[MACE-MPA-0 (machine-learned potential)] ScLu₂TaO₇ (Cmcm, orthorhombic): lowest optical phonon at the zone centre (negative if imaginary) = -198.6 cm⁻¹
[MVS] Mg₅VO₆ (C2/m, monoclinic): mean electron effective mass = 0.37 m_e
[DFT-PBEsol] Ru₂CoAgAl₆ (Amm2, orthorhombic), at 10 GPa: density of states within about 0.2 eV of the Fermi level = 0.352 states/eV per atom
[DFT-PBEsol] ordered MnS₀.₅Te₀.₅ (Pmc2₁, orthorhombic), lattice parameters set to Mg₂STe values: calculated band gap = 0.00 eV
[DFT-PBEsol] SbTiO₃ (R3m, rhombohedral): net magnetic moment = 0.17 μB/atom
[DFT-HSE06] PtCu (Pm-3m): density of states within about 0.2 eV of the Fermi level = 0.391 states/eV per atom, mean Fermi velocity = 7.813 10⁵ m/s
[DFT-r2SCAN] Mg6FeCoC8 (P-1): density of states within about 0.4 eV of the Fermi level = 0.172 states/eV per atom, spin polarisation near the Fermi level = -6.22 %, largest spin moment on one atom = 1.455 μB
[HSE06+D3(BJ)] C₂₀H₂₀AsF₆O₄S₁₂ (P1̄, triclinic), at 4 GPa: density of states within about 0.4 eV of the Fermi level = 0.052 states/eV per atom
[DFT-r2SCAN] MoPd (Pmma), +3% biaxial strain in the (100) plane: density of states within about 0.2 eV of the Fermi level = 0.791 states/eV per atom, mean Fermi velocity = 3.692 10⁵ m/s, energy relative to the unstrained cell = 35.17 meV/atom, mean in-plane stress, positive in tension = 11.57 GPa
[DFT-r2SCAN] Cu₄Co₈Sn₃Si (R3̄m, rhombohedral): net magnetic moment = 0.48 μB/atom
[DFT (LDA)] manganese diselenide (MnSe₂) (P3̄m1, trigonal), 120° spin spiral: largest spin moment on one atom = 2.598 μB; vs observed: MnSe2 (pyrite, Pa-3): ordered moment = 5 μB (for Mn)
[PET-OMAD-S (machine-learned potential)] Pb₄Sn₂Se₅Te (P3m1, trigonal): volume = 28.5 Å³/atom
[DFT-r2SCAN] CrPt5P (P4/mmm): density of states within about 0.2 eV of the Fermi level = 0.679 states/eV per atom, spin polarisation near the Fermi level = 74.59 %, largest spin moment on one atom = 3.123 μB
[DFT-HSE06] Li2AgAsSeS3 (Cm): volume = 21.7 Å³/atom
[PBEsol+D3(BJ)] Ag3NbSe2Te2 (Fmm2) (remark: doubtful: it relaxed to a cell whose proportions differ from the given one's by over 8%): calculated smallest direct gap = 0.150 eV
[HSE06+D3] PICl6 (P-421m): lattice constant a = 9.659 Å, lattice constant c = 5.663 Å, density = 2.330 g/cm³, mean distance to the nearest neighbour = 2.164 Å, shortest distance from I to its first shell of neighbours = 2.539 Å, longest distance from I to its first shell of neighbours = 2.539 Å; vs observed: a = 9.26, c = 5.68 Å (tetragonal, single crystal, X-ray diffraction), density = 2.53 g/cm³ (tetragonal, single crystal, X-ray density from lattice constants, X-ray diffraction)